Within PET-OMat corrected by r²SCAN, the manganese palladium oxide MnPd$_3$O$_8$ (space group P2/m) (temperature: 1200) is found to have a magnitude of the mean linear thermal expansion coefficient from 300 to 1200 K of 12.1 10⁻⁶/K.